Task: estimate the DFT-r2SCAN result for AgS2O7 (P-1).
Answer: mean Bader effective charge QB of Ag 1.22 e, mean Bader effective charge QB of S 3.98 e and mean Bader effective charge QB of O -1.31 e

Q: What does DFT-r2SCAN give for Hf6P2N (C2/m)?
A: The mean Bader effective charge QB of Hf is 1.00 e, the mean Bader effective charge QB of P is -2.03 e and the mean Bader effective charge QB of N is -1.96 e.

Q: What does DFT-r2SCAN give for ZrCu2Ga2 (I4/mmm)?
A: The mean Bader effective charge QB of Zr is 1.56 e, the mean Bader effective charge QB of Cu is -0.33 e and the mean Bader effective charge QB of Ga is -0.45 e.

Task: estimate the DFT-r2SCAN result for Y2Co2Ge3 (Cmcm).
Answer: mean Bader effective charge QB of Y 1.62 e, mean Bader effective charge QB of Co -0.21 e and mean Bader effective charge QB of Ge -0.94 e

Q: What does r2SCAN+rVV10 give for C12H10CoN2O6 (C2/c)?
A: The mean Bader effective charge QB of N is -1.32 e, the mean Bader effective charge QB of H is 0.32 e, the mean Bader effective charge QB of Co is 1.43 e, the mean Bader effective charge QB of C is 0.47 e and the mean Bader effective charge QB of O is -1.26 e.

Q: What does DFT-r2SCAN give for Cr2GeVS6 (R3)?
A: The mean Bader effective charge QB of Cr is 1.41 e, the mean Bader effective charge QB of Ge is 1.35 e, the mean Bader effective charge QB of V is 1.43 e and the mean Bader effective charge QB of S is -0.93 e.

Q: What does DFT-r2SCAN give for TmAgPb (P-62m)?
A: The mean Bader effective charge QB of Tm is 1.56 e, the mean Bader effective charge QB of Ag is -0.45 e and the mean Bader effective charge QB of Pb is -1.10 e.

Task: estimate the DFT-r2SCAN result for HfCo2Ir (P4/mmm).
Answer: mean Bader effective charge QB of Hf 1.67 e, mean Bader effective charge QB of Co -0.14 e and mean Bader effective charge QB of Ir -1.39 e

Q: What does DFT-r2SCAN give for Nb12P7 (P-6)?
A: The mean Bader effective charge QB of Nb is 0.90 e and the mean Bader effective charge QB of P is -1.54 e.

Q: What does r2SCAN+rVV10 give for ordered Rb0.8Li0.2I (R-3m)?
A: The mean Bader effective charge QB of Rb is 0.82 e, the mean Bader effective charge QB of Li is 0.93 e and the mean Bader effective charge QB of I is -0.84 e.

Task: estimate the DFT-r2SCAN result for PdPt3Ga (Cmcm).
Answer: mean Bader effective charge QB of Pd -0.03 e, mean Bader effective charge QB of Pt -0.30 e and mean Bader effective charge QB of Ga 0.93 e

Task: estimate the DFT-r2SCAN result for Ni12Al3Si (P4/mmm).
Answer: mean Bader effective charge QB of Ni -0.55 e, mean Bader effective charge QB of Al 2.05 e and mean Bader effective charge QB of Si 0.45 e

Task: estimate the r2SCAN+rVV10 result for BaCaIn2Cl6 (R3).
Answer: mean Bader effective charge QB of Ba 1.61 e, mean Bader effective charge QB of Ca 1.60 e, mean Bader effective charge QB of In 0.78 e and mean Bader effective charge QB of Cl -0.80 e

Task: estimate the r2SCAN+rVV10 result for NaMn(SCN)3·3H2O (P-3).
Answer: mean Bader effective charge QB of Na 0.89 e, mean Bader effective charge QB of Mn 1.48 e, mean Bader effective charge QB of C 0.54 e, mean Bader effective charge QB of O -1.24 e, mean Bader effective charge QB of N -1.47 e and mean Bader effective charge QB of H 0.60 e

Task: estimate the DFT-r2SCAN result for ZrCuGeAs (P4/nmm).
Answer: mean Bader effective charge QB of Zr 1.60 e, mean Bader effective charge QB of Cu -0.17 e, mean Bader effective charge QB of Ge -0.81 e and mean Bader effective charge QB of As -0.63 e

Task: estimate the r2SCAN+rVV10 result for Cs3Ac2ScS6 (C2/m).
Answer: mean Bader effective charge QB of Cs 0.78 e, mean Bader effective charge QB of Sc 1.91 e, mean Bader effective charge QB of Ac 2.06 e and mean Bader effective charge QB of S -1.40 e

Q: What does DFT-r2SCAN give for CaMgAu2Al2 (P-3m1)?
A: The mean Bader effective charge QB of Ca is 1.44 e, the mean Bader effective charge QB of Mg is 1.60 e, the mean Bader effective charge QB of Au is -2.80 e and the mean Bader effective charge QB of Al is 1.28 e.

Q: What does DFT-r2SCAN give for Ba6MgZn (I4/mmm)?
A: The mean Bader effective charge QB of Ba is 0.44 e, the mean Bader effective charge QB of Mg is -1.21 e and the mean Bader effective charge QB of Zn is -1.42 e.

Task: estimate the DFT-r2SCAN result for HfRhIrSn (I-4m2).
Answer: mean Bader effective charge QB of Hf 1.74 e, mean Bader effective charge QB of Rh -0.82 e, mean Bader effective charge QB of Ir -1.39 e and mean Bader effective charge QB of Sn 0.47 e

Q: What does DFT-r2SCAN give for TiTaNi6 (P-6m2)?
A: The mean Bader effective charge QB of Ti is 1.50 e, the mean Bader effective charge QB of Ta is 1.35 e and the mean Bader effective charge QB of Ni is -0.47 e.

Task: estimate the r2SCAN+rVV10 result for C11H15ClN4O2 (P-1).
Answer: mean Bader effective charge QB of C 0.38 e, mean Bader effective charge QB of H 0.03 e, mean Bader effective charge QB of O -0.50 e, mean Bader effective charge QB of N -0.87 e and mean Bader effective charge QB of Cl -0.18 e

Q: What does DFT-r2SCAN give for Ba2PdAu3Ge4 (P-4m2)?
A: The mean Bader effective charge QB of Ba is 1.31 e, the mean Bader effective charge QB of Pd is -0.49 e, the mean Bader effective charge QB of Au is -0.83 e and the mean Bader effective charge QB of Ge is 0.09 e.

Task: estimate the DFT-r2SCAN result for Na2La(CO3)(PO4) (P2_1/m).
Answer: mean Bader effective charge QB of Na 0.91 e, mean Bader effective charge QB of La 2.24 e, mean Bader effective charge QB of C 2.35 e, mean Bader effective charge QB of P 3.85 e and mean Bader effective charge QB of O -1.46 e

Task: estimate the r2SCAN+rVV10 result for Cs2Cu2AuBr6 (C2/m).
Answer: mean Bader effective charge QB of Cs 0.85 e, mean Bader effective charge QB of Cu 0.52 e, mean Bader effective charge QB of Au 0.39 e and mean Bader effective charge QB of Br -0.52 e

Task: estimate the r2SCAN+rVV10 result for Sr3Mg2Bi4 (C2/m).
Answer: mean Bader effective charge QB of Sr 1.39 e, mean Bader effective charge QB of Mg 1.46 e and mean Bader effective charge QB of Bi -1.77 e

Task: estimate the DFT-r2SCAN result for TaMoIr6 (P4/mmm).
Answer: mean Bader effective charge QB of Ta 1.78 e, mean Bader effective charge QB of Mo 1.24 e and mean Bader effective charge QB of Ir -0.50 e

Task: estimate the r2SCAN+rVV10 result for C14H12Br2S3 (P2_12_12).
Answer: mean Bader effective charge QB of C -0.04 e, mean Bader effective charge QB of H 0.07 e, mean Bader effective charge QB of S -0.03 e and mean Bader effective charge QB of Br -0.12 e

Task: estimate the DFT-r2SCAN result for HfZn2 (P6_3/mmc).
Answer: mean Bader effective charge QB of Hf 1.44 e and mean Bader effective charge QB of Zn -0.72 e

Q: What does DFT-r2SCAN give for ScCr2Al4 (I4/mmm)?
A: The mean Bader effective charge QB of Sc is 1.40 e, the mean Bader effective charge QB of Cr is -0.13 e and the mean Bader effective charge QB of Al is -0.29 e.

Q: What does DFT-r2SCAN give for La2MnInS5 (Cmc2_1)?
A: The mean Bader effective charge QB of La is 1.91 e, the mean Bader effective charge QB of Mn is 1.16 e, the mean Bader effective charge QB of In is 1.07 e and the mean Bader effective charge QB of S is -1.21 e.

Task: estimate the DFT-r2SCAN result for Mg2NiP (Amm2).
Answer: mean Bader effective charge QB of Mg 1.58 e, mean Bader effective charge QB of Ni -1.44 e and mean Bader effective charge QB of P -1.72 e

Q: What does DFT-r2SCAN give for In2WO6 (P42/mnm)?
A: The mean Bader effective charge QB of In is 2.05 e, the mean Bader effective charge QB of W is 3.21 e and the mean Bader effective charge QB of O is -1.22 e.